Computed values

Crystal  Symmetry  Theory  Result
monoclinic lanthanum platinum silicide La₂PtSi₂  C2/m, #12  DFT (r2SCAN)  formation energy -1.01 eV per atom
tetragonal praseodymium scandium germanide PrScGe  I4/mmm, #139  DFT (r2SCAN)  G-modulus 47 GPa; Young's modulus 115 GPa
tetragonal CoK₅O₂Se  P4/mmm, #123  hybrid DFT (HSE06)  theoretical lowest direct bandgap 2.31 eV
hexagonal Sc-Hf-Sn compound ScHfSn(213̄0) surface  P6₃/mmc, #194  DFT-PBEsol  work function Φ 3.75 eV
NbMo  Cmmm  DFT (r2SCAN)  bulk modulus B_0 224 GPa
tetragonal rhodium palladium indium carbide Rh₄Pd₂In₂C  P4/mmm, #123  DFT (r2SCAN)  bulk modulus B_0 194 GPa
rhombohedral BNaO₂  R3̄c, #167  DFT (r2SCAN)  bulk modulus B_0 54 GPa
rhombohedral zinc aluminum sulfide Zn₃Al₂S₆(011̄2) surface  R3, #146  DFT (r2SCAN)  surface formation energy 0.72 J/m²